Calculated properties

Crystal & Case & Method & Remark & Result \\
\hline
P42/mnm SnO2 with [Cl_O] = 1.1×10²¹ cm⁻³ (2.08% of O sites) & ordered neutral dopants, lattice constants fixed at pristine r2SCAN values, dopant site symmetry mm2, SOC neglected & LAK on r²SCAN geometries & not checked against measurements; another form is close in energy, and other methods may prefer it & dopant scattering potential for electrons (rms matrix element times cell volume, between states 0.65 Å⁻¹ apart and 1.50 eV from the band edge) 48 eV Å³ \\
heavily niobium-doped ZnO (P63mc, 6.25% of the zinc replaced, 2.6×10²¹ dopant atoms/cm³) & periodic neutral impurities, r2SCAN lattice of the undoped host, spin-orbit coupling neglected & LAK on r²SCAN geometries & not checked against measurements & dopant scattering potential for electrons (rms matrix element times cell volume, between states 0.60 Å⁻¹ apart and 1.05 eV from the band edge) 11 eV Å³ \\
zinc-blende SiC (3C, F-43m) with 3.12% Ge substitution on the C sublattice (1.5×10²¹ dopants/cm³) & periodic neutral impurities, r2SCAN lattice of the undoped host, spin-orbit coupling neglected & HSE06 on r²SCAN geometries & not checked against measurements & dopant scattering potential for electrons (rms matrix element times cell volume, between states 1.44 Å⁻¹ apart and 0.00 eV from the band edge) 59 eV Å³ \\
GaAs (F-43m) with Si on 6.25% of the Ga sites (1.4×10²¹ cm⁻³) & periodic array of neutral dopants, at the undoped r2SCAN lattice, no spin-orbit coupling & TASK on r²SCAN geometries & not checked against measurements & dopant scattering potential for electrons (rms matrix element times cell volume, between states 1.11 Å⁻¹ apart and 0.41 eV from the band edge) 27 eV Å³ \\
Re-substituted 2H-MoSe2 (P63/mmc, 2% of Mo replaced, N_Re = 3.2×10²⁰ cm⁻³) & layered bulk, periodic dopants (q = 0), undoped r2SCAN+rVV10 cell, w/o SOC & r²SCAN on r²SCAN+rVV10 geometries & not checked against measurements & dopant scattering potential for electrons (rms matrix element times cell volume, between states 0.76 Å⁻¹ apart and 0.00 eV from the band edge) 28 eV Å³ \\
silicon-doped InAs (F-43m) with a dopant concentration of 6.6×10²⁰ atoms/cm³ (3.7% of the indium replaced) & non-SOC calculation, ordered array of charge-neutral dopants, undoped r2SCAN+rVV10 cell parameters & TASK on r²SCAN geometries & not checked against measurements & dopant scattering potential for electrons (rms matrix element times cell volume, between states 0.60 Å⁻¹ apart and 1.21 eV from the band edge) 250 eV Å³ \\
tellurium-doped InP (F-43m) with a dopant concentration of 6.1×10²⁰ atoms/cm³ (3.12% of the phosphorus replaced) & non-SOC calculation, ordered array of charge-neutral dopants, undoped r2SCAN+rVV10 cell parameters & HSE06 on r²SCAN geometries & not checked against measurements & dopant scattering potential for electrons (rms matrix element times cell volume, between states 0.93 Å⁻¹ apart and 0.90 eV from the band edge) 60 eV Å³ \\
antimony-doped silicon (Fd-3m) with a substitutional dopant concentration of 9.2×10²⁰ cm⁻³ (1.85 at.%) & periodic neutral impurities, r2SCAN lattice of the undoped host, spin-orbit coupling neglected & HSE06 on r²SCAN geometries & not checked against measurements & dopant scattering potential for electrons (rms matrix element times cell volume, between states 1.09 Å⁻¹ apart and 0.14 eV from the band edge) 27 eV Å³ \\
P-4m2 Si3Ge containing P_Ge substitutional defects at 3.8×10²⁰ cm⁻³ (3.12% of all Ge sites) & neutral dopants arranged periodically in an ordered alloy, fixed undoped r2SCAN cell, without spin-orbit interaction & HSE06 on r²SCAN geometries & not checked against measurements & dopant scattering potential for electrons (rms matrix element times cell volume, between states 0.57 Å⁻¹ apart and 0.21 eV from the band edge) 9 eV Å³ \\
InGaZnO4:Sn (R3m) at a doping concentration of 7.7×10²⁰ cm⁻³ (6.25% of Ga replaced) & layered Ga/Zn ordering, periodically repeated neutral impurities, r2SCAN lattice of the pure host crystal, spin-orbit coupling not included & r2SCAN & not checked against measurements & dopant scattering potential for electrons (rms matrix element times cell volume, between states 0.60 Å⁻¹ apart and 1.09 eV from the band edge) 140 eV Å³ \\
sulfur-doped GaAs (F-43m) with a dopant concentration of 6.9×10²⁰ atoms/cm³ (3.12% of the arsenic replaced) & periodic neutral impurities, r2SCAN lattice of the undoped host, spin-orbit coupling neglected & r2SCAN & not checked against measurements & dopant scattering potential for electrons (rms matrix element times cell volume, between states 0.96 Å⁻¹ apart and 0.42 eV from the band edge) 100 eV Å³ \\
In-site-doped In2O3 (Ia-3) with [Tl]/([Tl] + [In]) = 3.12% (9.5×10²⁰ cm⁻³) & periodic supercell, dopant charge state q = 0, site next to 6 O, undoped r2SCAN cell parameters, site point group 2, SOC not included & r2SCAN & not checked against measurements; another form is close in energy, and other methods may prefer it & dopant scattering potential for electrons (rms matrix element times cell volume, between states 0.62 Å⁻¹ apart and 1.21 eV from the band edge) 81 eV Å³ \\
In-site-doped In2O3 (Ia-3) with [Ge]/([Ge] + [In]) = 3.12% (9.5×10²⁰ cm⁻³) & periodic supercell, dopant charge state q = 0, site next to 6 O, undoped r2SCAN cell parameters, site point group -3, SOC not included & TASK on r²SCAN geometries & not checked against measurements; another form is close in energy, and other methods may prefer it & dopant scattering potential for electrons (rms matrix element times cell volume, between states 0.62 Å⁻¹ apart and 1.21 eV from the band edge) 61 eV Å³ \\
InGaZnO4:Hf (R3m) at a doping concentration of 7.7×10²⁰ cm⁻³ (6.25% of Ga replaced) & layered Ga/Zn ordering, periodically repeated neutral impurities, r2SCAN lattice of the pure host crystal, spin-orbit coupling not included & LAK on r²SCAN geometries & not checked against measurements & dopant scattering potential for electrons (rms matrix element times cell volume, between states 0.60 Å⁻¹ apart and 1.09 eV from the band edge) 28 eV Å³ \\
P-4m2 Si3Ge containing P_Ge substitutional defects at 2.5×10²⁰ cm⁻³ (2.08% of all Ge sites) & neutral dopants arranged periodically in an ordered alloy, fixed undoped r2SCAN cell, without spin-orbit interaction & LAK on r²SCAN geometries & not checked against measurements & dopant scattering potential for electrons (rms matrix element times cell volume, between states 0.38 Å⁻¹ apart and 0.18 eV from the band edge) 56 eV Å³ \\
germanium-doped GaAs (F-43m) with a dopant concentration of 6.9×10²⁰ atoms/cm³ (3.12% of the gallium replaced) & periodic neutral impurities, r2SCAN lattice of the undoped host, spin-orbit coupling neglected & r2SCAN & not checked against measurements & dopant scattering potential for electrons (rms matrix element times cell volume, between states 0.96 Å⁻¹ apart and 0.42 eV from the band edge) 120 eV Å³ \\
bismuth-doped InP (F-43m) with a dopant concentration of 6.1×10²⁰ atoms/cm³ (3.12% of the phosphorus replaced) & non-SOC calculation, ordered array of charge-neutral dopants, undoped r2SCAN+rVV10 cell parameters & LAK on r²SCAN geometries & not checked against measurements & dopant scattering potential for electrons (rms matrix element times cell volume, between states 0.93 Å⁻¹ apart and 0.90 eV from the band edge) 54 eV Å³ \\
Fd-3m silicon host with arsenic impurities at 3.12% occupancy of the Si site (1.5×10²¹ cm⁻³) & periodic neutral impurities, r2SCAN lattice of the undoped host, spin-orbit coupling neglected & LAK on r²SCAN geometries & not checked against measurements & dopant scattering potential for electrons (rms matrix element times cell volume, between states 1.15 Å⁻¹ apart and 0.13 eV from the band edge) 37 eV Å³ \\
Hf-doped β-Ga2O3 (C2/m, 8.33% of Ga sites substituted, 3.2×10²¹ cm⁻³) & ordered array of neutral impurities, 6 nearest-neighbor O, pure host's r2SCAN lattice, spin-orbit coupling neglected & LAK on r²SCAN geometries & not checked against measurements & dopant scattering potential for electrons (rms matrix element times cell volume, between states 0.87 Å⁻¹ apart and 1.74 eV from the band edge) 17 eV Å³ \\
SnO2 (space group P42/mnm) with 1.56% of the O atoms replaced by Cl (8.6×10²⁰ cm⁻³) & ordered neutral dopants, lattice constants fixed at pristine r2SCAN values, dopant site symmetry mm2, SOC neglected & r2SCAN & not checked against measurements; another form is close in energy, and other methods may prefer it & dopant scattering potential for electrons (rms matrix element times cell volume, between states 0.66 Å⁻¹ apart and 1.28 eV from the band edge) 46 eV Å³ \\
B-doped InAs (F-43m, 6.25% of In sites substituted, 1.1×10²¹ cm⁻³) & non-SOC calculation, ordered array of charge-neutral dopants, undoped r2SCAN+rVV10 cell parameters & r2SCAN & not checked against measurements; the doped cell's gap is inverted; the doped cell is a semimetal & dopant scattering potential for electrons (rms matrix element times cell volume, between states 1.03 Å⁻¹ apart and 1.19 eV from the band edge) 53 eV Å³ \\
P-substituted 4H-SiC (P63mc, dopant concentration 7.6×10²⁰ cm⁻³, 1.56% of C positions) & neutral dopant in a periodic supercell, hexagonal site with 4 Si neighbors, undoped r2SCAN lattice parameters, 3m site symmetry, without SOC & LAK on r²SCAN geometries & not checked against measurements; another form is close in energy, and other methods may prefer it & dopant scattering potential for electrons (rms matrix element times cell volume, between states 1.18 Å⁻¹ apart and 0.00 eV from the band edge) 96 eV Å³ \\
cubic SiC (3C, F-43m) doped with 7.6×10²⁰ cm⁻³ Bi (1.56% of the C sites) & periodic neutral impurities, r2SCAN lattice of the undoped host, spin-orbit coupling neglected & LAK on r²SCAN geometries & not checked against measurements & dopant scattering potential for electrons (rms matrix element times cell volume, between states 1.44 Å⁻¹ apart and 0.00 eV from the band edge) 230 eV Å³ \\
P42/mnm SnO2 with [Si_Sn] = 1.1×10²¹ cm⁻³ (4.17% of Sn sites) & periodic neutral impurities, r2SCAN lattice of the undoped host, spin-orbit coupling neglected & TASK on r²SCAN geometries & not checked against measurements & dopant scattering potential for electrons (rms matrix element times cell volume, between states 0.65 Å⁻¹ apart and 1.50 eV from the band edge) 58 eV Å³ \\